Within TASK, NbVO5 in P4/nmm (remark: doubtful) is found to have an average electron effective mass of 0.95 m0.

Sr3PN in Cm, no. 8 was studied in BLYP, where its average electron effective mass equals 0.26 m0.

Within rev-vdW-DF2, Sn4RuP4 in P1, no. 1 is found to have an average electron effective mass of 0.23 m0.

Within r2SCAN+SOC, CaRaSe2 in R-3m, no. 166 is found to have an average electron effective mass of 0.42 m0.

Al4PAs2Sb in I-42m, no. 121 was studied in DFT-PBEsol, where its average electron effective mass equals 0.23 m0.

AlSc2N3 in Pmmm, no. 47 was studied in DFT-PBEsol (remark: doubtful: the gap is so narrow that the bands may be inverted), where its average electron effective mass equals 0.17 m0.

HgZnSe2 in Pmc21 was studied in HLE17, where its average electron effective mass equals 0.09 m0.

BiMgCaCl in R-3m, no. 166 was studied in r2SCAN+D3(BJ), where its average electron effective mass equals 0.35 m0.

Within LDA+U, PbHf2SiO8 in Cmm2, no. 35 is found to have an average electron effective mass of 0.38 m0.

Within DFT-PBEsol, In2SnS5 in P1 is found to have an average electron effective mass of 0.24 m0.

Ga4PAs2Sb in I-4, no. 82 was studied in DFT-PBEsol, where its average electron effective mass equals 0.03 m0.

Within TM, GaPS2Se2 in C2, no. 5 is found to have an average electron effective mass of 0.66 m0.

Within HISS, Mg4HgSe2Te3 in R3m, no. 160 is found to have an average electron effective mass of 0.16 m0.

InAl6P6As in R3m was studied in DFT-PBEsol, where its average electron effective mass equals 0.33 m0.

Within r2SCAN+D4, Zn3Mg2Se2Te3 in R3m, no. 160 is found to have an average electron effective mass of 0.20 m0.

Within HISS, Sn6Si3Ge in R3m is found to have an average electron effective mass of 0.10 m0.

Within DFT-PBEsol, AuCaO2 in C2/m, no. 12 is found to have an average electron effective mass of 0.35 m0.

Ca4BiTe2Br in I4/mmm was studied in HSEsol, where its average electron effective mass equals 0.34 m0.

PtSr2O4 in Cmmm, no. 65 was studied in DFT (LDA), where its average electron effective mass equals 1.44 m0.

ordered AlAs0.2Sb0.8 in Imm2, no. 44 was studied in DFT-PBEsol, where its average electron effective mass equals 0.38 m0.

AlGa4BN6 in R3, no. 146 was studied in DFT-PBEsol, where its average electron effective mass equals 0.25 m0.

AlSc5N6 in Cmmm, no. 65 was studied in r2SCAN+D3(BJ)-ATM, where its average electron effective mass equals 0.26 m0.

Within SCAN+rVV10, Ca2AsH in P-3m1, no. 164 is found to have an average electron effective mass of 0.69 m0.

Zn2Ca2SeTe3 in Cm, no. 8 was studied in DFT-HSE06, where its average electron effective mass equals 0.25 m0.